Calculated properties

compound, functional, formation energy [eV/atom], experiment
monoclinic Li₂CO₃, r²SCAN, -2.02, "formation enthalpy -1215.9 kJ/mol, or -2.1003 eV/atom (298 K)"